Task: estimate the DD-r2SCANH with spin-orbit coupling result for Cu$_{2}$CdO$_{4}$ (I4$_{1}$/a).
Answer: DD-r²SCANH E$_{g}$(min. direct) − E$_{g}$(fundamental) 0.00 eV

Q: What does DFT-r2SCAN give for Na2U2O7 (C2/m)?
A: The bulk modulus B is 71 GPa.

Task: estimate the DFT-r2SCAN result for Ca$_{4}$Bi$_{2}$O$_{9}$ (P$\bar{3}$c1).
Answer: ε$_{elec}$ from r2SCAN 4.05

Q: What does DFT-r2SCAN give for the (11$\bar{2}$0) surface plane of Sc$_{2}$Ni$_{4}$Ga$_{3}$ (R$\bar{3}$m)?
A: The surface energy per unit area is 1.4 J m-2.

Task: estimate the r2SCAN+U result for BaSm$_{2}$CoO$_{5}$ (Imm2) (temperature: 300).
Answer: four-phonon contribution to the total scattering rate of heat-carrying phonons at 300 K (BTE, r2SCAN+U) 17.3 %, MFP above which phonons contribute half of κ$_{L}$ at 300 K from the Boltzmann transport equation with r²SCAN+U 3.8 nm and enhancement of lattice thermal conductivity by isotopic purification at 300 K (r2SCAN+U) 0.32 %

Task: estimate the r2SCAN+U result for MgCoPt$_{6}$O$_{12}$ (Pmmm).
Answer: mass density 10.73 g/cm^3 and E$_{compound}$ − E$_{competing}$ phases 0 meV atom⁻¹

Q: What does r2SCAN+U give for NiV$_{2}$Te$_{2}$O$_{10}$ (P$\bar{1}$)?
A: The E$_{f}$ is -1.7 eV atom⁻¹.

Q: What does r2SCAN, from the optical spectrum give for Hf4MnN2 (Cmcm)?
A: The ħω_p (Drude) is 2.59 eV.

Task: estimate the DFT-HSE06 result for SnP$_{2}$Se$_{6}$ (R3).
Answer: calculated bandgap 1.5 eV

Q: What does DFT-r2SCAN give for ZrVO4 (C2/c) (temperature: 300)?
A: The four-phonon scattering fraction for heat-carrying modes at 300 K from the Boltzmann transport equation with r2SCAN is 3.9 % and the κ-weighted median phonon MFP (r2SCAN, BTE, 300 K) is 29.3 nm.

Task: estimate the Meep, on r2SCAN+rVV10 with the gap of HSE06 result for Li$_{2}$B$_{2}$S$_{5}$ (Cmcm).
Answer: WGP extinction ratio at λ = 193 nm 16.9 dB and wire-grid pass-axis transmission (193 nm) 41 %

Q: What does an independent-particle absorption spectrum (r2SCAN, shifted to HSE06's gap) give for YAl$_{7}$N$_{8}$ (Cm)?
A: The calculated absorption onset relative to the band gap is 0.50 eV, the birefringence Δn at 589 nm is 0.014 and the n at 589 nm is 2.13.

Q: What does DFT-r2SCAN give for SrZn2O3 (Cmc21)?
A: The mean atomic volume is 14 Å³/atom.

Task: estimate the DFT-r2SCAN result for ScTi$_{4}$N$_{5}$ (C2/m).
Answer: ρ$_{ph}$(300 K) along the best-conducting direction (r2SCAN) 21.62 micro-ohm cm, maximum-to-minimum directional resistivity ratio from the r²SCAN functional 1.66, phonon-limited resistivity at 77 K from the Ziman formula (r2SCAN) 2.05 micro-ohm cm, temperature coefficient of resistivity (TCR) due to electron-phonon scattering at 300 K, calculated with r2SCAN 0.439 % per K, r2SCAN Drude scattering time τ at 300 K 6.5 fs and r2SCAN plasma frequency 5.28 eV

Task: estimate the r2SCAN+U result for Ba2V3O9 (P21) (remark: without LO-TO splitting).
Answer: ω$_{max}$(Γ) 935 cm⁻¹

Q: What does r2SCAN+DMFT at 600 K with a fixed double counting give for Fe6Zn2C (P4/mmm)?
A: The change in resistivity ρ on lowering the assumed scattering rate from Γ to Γ/10 is 9 %, the paramagnetic-state power factor at 600 K from dynamical mean-field theory is 0.0 μW/(cm K²) and the κ$_{e}$(600 K) from paramagnetic DMFT is 11.4 W/(m K).

Task: estimate the r2SCAN+U result for Zr$_{2}$MoO$_{6}$ (P$\bar{1}$).
Answer: MFP above which phonons contribute half of κ$_{L}$ at 300 K from the Boltzmann transport equation with r²SCAN+U 52.1 nm and four-phonon contribution to the total scattering rate of heat-carrying phonons at 300 K (BTE, r2SCAN+U) 2.0 %

Q: What does r2SCAN+rVV10 give for SiTe (Cmc2$_{1}$)?
A: The mass density is 4.50 g/cm^3, the E$_{compound}$ − E$_{competing}$ phases is 59 meV atom⁻¹ and the cohesive energy per atom is 3.67 eV atom⁻¹.

Q: What does r2SCAN+rVV10 give for Zn$_{3}$SeS$_{2}$ (Cc)?
A: The mean atomic volume is 20 Å³/atom.

Q: What does DFT-r2SCAN give for ZrPd$_{6}$Cu (P4/mmm)?
A: The bulk modulus B is 179 GPa.

Task: estimate the DFT-r2SCAN result for PbPo (Fm-3m).
Answer: E$_{f}$ -0.4 eV atom⁻¹

Task: estimate the DFT-HSE06 result for AgZn$_{2}$AlTe$_{4}$ (I$\bar{4}$2m).
Answer: calculated direct gap E$_{g}$^dir 2.01 eV

Q: What does DFT-r2SCAN give for PbFCl-type SrClF?
A: The mass density is 3.97 g/cm^3, the E$_{compound}$ − E$_{competing}$ phases is -57 meV atom⁻¹ and the cohesive energy per atom is 4.93 eV atom⁻¹.

Task: estimate the DFT-r2SCAN result for Mn$_{3}$P (I$\bar{4}$).
Answer: E$_{f}$ -0.4 eV atom⁻¹